a-SiCN:H (39 at.% H, Si₃₆N₂₂C₂₈H₅₄), reaction Si-CH3 + CH3OH → Si-OCH3 + CH4 of one molecule with one Si-CH3 bond, one site picked for a low product, d(Si–C) = 1.86 Å, CN(attacked Si) = 1 H + 2 N + 1 C, CN(leaving C) = 3 H + 1 Si, angles at C = 105°, 107° and 120° to this bond / r2SCAN+rVV10 (remark: the glass is a bond-switching model) / zero-point energy correction to the pre-reaction complex energy (relative to the free gas and the empty glass) 0.08 eV / zero-point vibrational energy (ZPVE) correction to the saddle-point energy relative to the free molecule and the gas-free glass -0.05 eV / ΔZPE of reaction (free gas + empty glass → reacted glass + gas-phase by-product) -0.03 eV
porous OSG (SiCOH) network of composition Si₂₇C₁₈O₄₅H₅₄ with three Si atoms for every two methyl groups, reaction Si-CH3 + HCl → Si-Cl + CH4 of one molecule with one Si-CH3 bond, attack at the Si of one SiO3C1 unit, 1.83 Å bond taken as typical, leaving C attached to 3 H and 1 Si at 110°, 110° and 112° to this bond / r2SCAN+rVV10 (remark: the glass is a bond-switching model) / zero-point energy correction to the pre-reaction complex energy (relative to the free gas and the empty glass) 0.06 eV / zero-point vibrational energy (ZPVE) correction to the saddle-point energy relative to the free molecule and the gas-free glass 0.03 eV / ΔZPE of reaction (free gas + empty glass → reacted glass + gas-phase by-product) 0.08 eV
amorphous SiO2, reaction Si-O + NH3 → Si-NH2 + H-O of one molecule with one Si-O bond, at one 1.63 Å bond picked for a low transition state, with the attacked Si bonded to 4 O, and the leaving O to 2 Si at an angle of 143° to the bond / r2SCAN+rVV10 (remark: a learned potential made the glass; other bonds change too) / zero-point energy correction to the pre-reaction complex energy (relative to the free gas and the empty glass) 0.14 eV
amorphous SiBCN with 8 at.% H (Si₂₈B₂₄N₅₄C₈H₁₀ model), reaction Si-N + HF → Si-F + H-N of one molecule with one Si-N bond, at one 1.83 Å bond picked for a low product, with the attacked Si bonded to 3 N and 1 C, and the leaving N to 1 B and 2 Si at angles of 97° and 127° to the bond / r2SCAN+rVV10 (remark: the glass is a bond-switching model; this glass's gap and easiest reactions may be those of defects) / zero-point energy correction to the pre-reaction complex energy (relative to the free gas and the empty glass) 0.07 eV / zero-point vibrational energy (ZPVE) correction to the saddle-point energy relative to the free molecule and the gas-free glass -0.02 eV / zero-point contribution to the energy of reaction (referenced to the isolated molecule and pristine glass) 0.16 eV
borophosphosilicate glass with three B and two P to 14 Si (modelled as Si28B6P4O75), reaction P-O + NH3 → P-NH2 + H-O of one molecule with one P-O bond, at one 1.56 Å bond picked as typical, with the attacked P bonded to 4 O, and the leaving O to 1 P and 1 Si at an angle of 151° to the bond / r2SCAN+rVV10 (remark: the glass is a bond-switching model) / zero-point energy correction to the pre-reaction complex energy (relative to the free gas and the empty glass) 0.05 eV / zero-point contribution to the energy of reaction (referenced to the isolated molecule and pristine glass) 0.10 eV